With PBE+D3(BJ), we obtain for NbMoS4 (P-6m2) (-0.75% uniaxial strain along [11-20]) a lattice constant a of 3.223 Å, a lattice constant c of 11.96 Å, a density of 4.919 g/cm³, a mean distance to the nearest neighbour of 2.427 Å, a shortest distance from Nb to its first shell of neighbours of 2.445 Å and a longest distance from Nb to its first shell of neighbours of 2.450 Å.
Calculations on B₄C₄LaNd (P4/m) with GGA-PBEsol yield a density of 5.637 g/cm³, a mean distance to the nearest neighbour of 1.778 Å, a lattice constant a of 5.371 Å, a lattice constant c of 3.824 Å and a mean distance from the Nd site to its 16 nearest neighbours of 2.796 Å.
Calculations on GeN₈Sn₅ (Pm) with GGA-PBEsol yield a volume of 15.6 Å³/atom.
Calculations on GaBP2 (R3m) with GGA-PBE yield a lattice constant a of 3.545 Å, a lattice constant c of 17.73 Å, a density of 3.677 g/cm³, a mean distance to the nearest neighbour of 2.084 Å, a shortest distance from Ga to its first shell of neighbours of 2.268 Å and a longest distance from Ga to its first shell of neighbours of 2.360 Å.
With GGA-PBE, we obtain for CSn (P6₃mc) (started as P63mc) a formation energy of 0.75 eV/atom.
With r2SCAN+rVV10, we obtain for Fe₆MnPt (P4/mmm) a density of states within about 0.2 eV of the Fermi level of 0.638 states/eV per atom, a spin polarisation near the Fermi level of -61.04 % and a largest spin moment on one atom of 3.360 μB.
With r²SCAN, we obtain for AsErLaP (R3m) (remark: doubtful: it includes the strain energy of another functional's geometry) a formation energy of -1.66 eV/atom.
With HSE06@PBE, we obtain for GeO₈Si₃ (C2) a computed band gap of 6.83 eV.
Calculations on Be₃BiP (Pmm2) with PET-OMat-S (machine-learned potential) (remark: without LO-TO splitting) yield a highest zone-center phonon frequency of 475 cm-1.
Calculations on RuNbO4 (Cmmm) with DFT-LDA yield a density of states within about 0.2 eV of the Fermi level of 0.671 states/eV per atom.
With GGA-PBEsol, we obtain for O₂PbZn (P4/nmm) (+3% biaxial strain in the (001) plane) a strain normal to the (001) plane of -3.083 %.
With HSE06@PBE, we obtain for a 2D sheet of GeSe a computed band gap of 1.25 eV.
With GGA-PBEsol, we obtain for MnO₂ (Pnnm) (+3% uniaxial strain along [001], other dimensions held) a net magnetic moment of 0.00 μB/atom.
Calculations on AlAsInSb (P3m1) (on the lattice of InAlPSb) with PBE+D3(BJ) yield a shear modulus (Hill average) of 26.14 GPa, a Young's modulus (Hill average) of 69.47 GPa, an elastic constant C11 of 106.4 GPa, an elastic constant C12 of 53.27 GPa and an elastic constant C13 of 39.86 GPa.
With PET-MAD-S 1.6 (machine-learned potential), we obtain for MoN₂W (P3m1) (remark: without LO-TO splitting) a highest zone-center phonon frequency of 726 cm-1.
Calculations on Ga₂SeTe (P6̄m2) (P-6m2 order with 35% unlike pairs) with PBE+D3(BJ) yield a volume of 27.1 Å³/atom.
With GGA-PBE, we obtain for C₆FeV₉ (I4/m) a lattice constant a of 5.349 Å and a lattice constant c of 10.43 Å.
Calculations on O₆Si₂Ti (C222) (P2 order with 33% unlike pairs) with DFT-LDA yield a volume of 15.3 Å³/atom.
With GGA-PBEsol, we obtain for cubic perovskite RbZnF3 (Pm-3m) (+0.75% shear strain between [110] and [001]) (remark: without LO-TO splitting) a highest zone-center phonon frequency of 379 cm-1.
With DFT-LDA, we obtain for a 2D sheet of SeTeZr a computed smallest direct gap of 0.580 eV.
With DFT-LDA, we obtain for CoGaNa₂O₄ (P3̄m1) (at 20 GPa) a volume of 8.5 Å³/atom.
With GGA-PBEsol, we obtain for N₃Sc₂Y (P4/mmm) (+1.5% biaxial strain in the (100) plane) a volume of 12.5 Å³/atom.
Calculations on As₂CdPb (P4̄m2) with GGA-PBE (remark: without LO-TO splitting) yield a highest zone-center phonon frequency of 184 cm-1.
With GGA-PBE, we obtain for O₆Pb₂SnTi (Amm2) a volume of 14.9 Å³/atom.